Simulation summary

Ta2Pt2In (No. 139)
functional: DFT (PBEsol)
enthalpy of formation: -0.4 eV per atom